Calculated properties

formula & space group & theory & result \\
\hline
TiNbCN & P4/mmm & r²SCAN & frequency of the lowest Γ-point optical mode (negative values denote imaginary frequencies) 230.9 cm-1 \\
indium aluminum gallium nitride (In$_4$AlGaN$_6$) & No. 8 & r²SCAN & formation enthalpy -0.40 eV per atom \\